Calculated properties

At the HSE level, C3Cs3N3Pd (space group #189) shows a theoretical Eg (direct) of 3.05 eV.

At the GGA-PBE level, BZr (space group #166) shows a formation energy of -0.7 eV per atom.